First-principles data

Compound & Symmetry & System & Theory & Remark & Result \\
\hline
rutile TiO2 & P42/mnm & Co on Ti's site, net spin 2 μB at charge +1 and 1 μB at charge 0 & HISS & one charge is never the lowest (negative U); the same atoms are lower as another defect; a lower electronic state was found; a real capture probably passes through an excited state; depends on the cell's size; from an extrapolated curve; such barriers missed their lab check, and real ones can be far lower & classical capture barrier from the configuration-coordinate curves (electron capture at charge +1) 0.66 eV; Marcus capture barrier (electron capture at charge +1) 0.21 eV \\
gaseous GeCl2(OH)2 & - & name: dichlorodihydroxygermane & G0W0@ωB97X-D3(BJ)//ωB97X-D3(BJ) & - & binding energy of occupied level 7 (counted from the highest, with levels of like energy grouped) 14.4 eV; binding energy of occupied level 8 (counted from the highest, with levels of like energy grouped) 14.9 eV; binding energy of occupied level 9 (counted from the highest, with levels of like energy grouped) 16.8 eV; binding energy of occupied level 10 (counted from the highest, with levels of like energy grouped) 17.4 eV; binding energy of occupied level 11 (counted from the highest, with levels of like energy grouped) 19.9 eV \\
bare Pt(111) & - & surface Pt atom (bonded to 9 Pt, and to 2 C of the adsorbate; 0.1 Å above the adsorbate-free surface's top heavy atom; one of 2 alike) beside intact adsorbed pyridine, coverage 0.94 per nm² & r2SCAN ΔSCF on r2SCAN+rVV10 geometries & its lab check passed, but had no case like this & core-level Pt 4f7/2 binding energy (from the Fermi level, calibrated to one measured line) 71.62 eV; core-level Pt 4f7/2 binding-energy shift (relative to the substrate's own line) 0.55 eV; initial-state part of the Pt 4f7/2 shift (relative to the substrate's own line) 0.22 eV; final-state (screening) part of the Pt 4f7/2 shift (relative to the substrate's own line) 0.33 eV \\
fluorine-terminated m-HfO2(-111) with a F surface density of 18.3 nm⁻² & - & reaction Hf(THF)* + THF(g) → Hf(THF)2* at a top Hf atom (originally bonded to 6 F; already out on the surface, 6.3 Å from its lattice site), in a rebuilt form of the surface, 1.31 nm² cell & rev-vdW-DF2//r2SCAN+rVV10 & not checked against measurements; a state may be metastable; the surface has many rebuilt forms, and lower ones may exist; the surface is metastable, as it has a lower form & reaction energy of the ligand's uptake -1.48 eV \\